Computed values

[r²SCAN+U] ZnFeO2 (Fdd2): maximum altermagnetic spin splitting = 0.06 eV, mean altermagnetic spin-splitting energy ⟨ΔE⟩ = 0.020 eV, energy by which the lowest altermagnetic ordering is favored over its best non-AM competitor = 14.0 meV per magnetic atom
[r²SCAN+U] Fe2V2O7 (Fdd2): maximum altermagnetic spin splitting = 0.53 eV, mean altermagnetic spin-splitting energy ⟨ΔE⟩ = 0.095 eV, energy by which the lowest altermagnetic ordering is favored over its best non-AM competitor = 1.1 meV per magnetic atom